Computed values

Y2CuGa (Fm-3m) / GGA-PBEsol / elastic Debye temperature: 293.4 K
Ba3SSe2 (P-3m1) / DFT-LDA / elastic Debye temperature: 232.8 K
MgZn2SeTe2 (P3m1) / DFT-LDA / elastic Debye temperature: 225.7 K
ruthenium aluminum silicide (Ru4Al3Si) (Pmmm, No. 47) / GGA-PBEsol / elastic Debye temperature: 545.9 K
cadmium mercury zinc telluride (CdHgZnTe3) (Cm, No. 8) / GGA-PBEsol / elastic Debye temperature: 168.0 K
ordered Sn0.5Ge0.2Si0.3 (Imm2, No. 44) / PET-MAD-S 1.6 (machine-learned potential) / elastic Debye temperature: 262.0 K
SrCd2PbTeSe3 (Pm, No. 6) / GGA-PBEsol / elastic Debye temperature: 160.5 K
Ba5V4O15 (P-3m1) / GGA-PBEsol / elastic Debye temperature: 364.7 K
CaSO4 (Cmcm, No. 63) / GGA-PBEsol / elastic Debye temperature: 430.0 K
NbIrCo2 intermetallic (P4/mmm, No. 123) / N12 / elastic Debye temperature: 469.1 K
MgTaPt2 (P4/mmm) / GGA-PBEsol / elastic Debye temperature: 327.9 K
yttrium silver gallium sulfide (YAg2GaS4) (I-4, No. 82) / HSE12s / elastic Debye temperature: 204.8 K
CdIn4P4Se (R3m, No. 160) / GGA-PBEsol / elastic Debye temperature: 267.7 K
strontium lutetium tungsten oxide (Sr2LuWO6) (C2/m, No. 12) / GGA-PBEsol / elastic Debye temperature: 383.1 K
silver cadmium gallium selenide (AgCd2GaSe4) (I-42m, No. 121) / GGA-PBEsol / elastic Debye temperature: 194.4 K
Ge3N2O3 (Cmcm, No. 63) / r²SCAN / elastic Debye temperature: 582.4 K
Rb6H4IBr (C2/m, No. 12) / HSE / elastic Debye temperature: 152.8 K
titanium niobium phosphide (TiNbP2) (R3m, No. 160) / GGA-PBEsol / elastic Debye temperature: 538.2 K
Sn3Ge3S4Te2 (Cm) / PET-OMAD-S (machine-learned potential) / elastic Debye temperature: 210.5 K
Mg2PbGeN4 (Pmn21) / GGA-PBEsol / elastic Debye temperature: 460.3 K
Ni2AuSn (Cmcm) / GGA-PBEsol / elastic Debye temperature: 235.0 K
CGe3Si6 (Imm2, No. 44) / PET-OMAD-S (machine-learned potential) / elastic Debye temperature: 485.1 K
lithium lanthanum gallium oxide (Li2LaGaO4) (I-42m, No. 121) / GGA-PBEsol / elastic Debye temperature: 457.7 K
Sc4In2AsTe (Cmmm, No. 65) / GGA-PBEsol / elastic Debye temperature: 206.8 K
In3AlN2SbP (Cm, No. 8) / PET-OMAD-S (machine-learned potential) / elastic Debye temperature: 281.5 K
CaGaAsO (P63mc, No. 186) / GGA-PBEsol / elastic Debye temperature: 362.9 K
ordered Cs0.75K0.25I (Cmmm, No. 65) / GGA-PBEsol / elastic Debye temperature: 99.79 K
barium magnesium selenide (BaMg3Se4) (Pm-3m, No. 221) / PET-OMAD-S (machine-learned potential) / elastic Debye temperature: 297.4 K
Sr2SnO2Se2 (C2/m, No. 12) / SevenNet-l3i5 (machine-learned potential) / elastic Debye temperature: 225.0 K
ZnBAlS4 (I-4, No. 82) / GGA-PBEsol / elastic Debye temperature: 419.5 K
LiInGe2O6 (R3, No. 146) / GGA-PBEsol / elastic Debye temperature: 609.6 K
BaZnSbH (P3m1, No. 156) / GGA-PBEsol / elastic Debye temperature: 275.7 K